r²SCAN+rVV10 predicts that an inhibitor layer of (dimethylamino)dimethyl(octyl)silane (bound by SiMe2(nOct)(NMe2) → SiC12H28N* + ½ H2) on TiN (100), bare (A = 1.78 nm², θ = 0.6 molecules nm⁻²) (remark: this layer may not form) has a ⟨d(C–Ti)⟩ for bonds to the surface of 2.25 Å, a ⟨d(N–Ti)⟩ for bonds to the surface of 2.41 Å, an average total Bader charge of the largest chemisorbed fragment of a molecule of -0.66 e and a change in surface dipole moment per simulation cell from the uninhibited surface (positive when its positive end faces outward) of 0.23 e Å.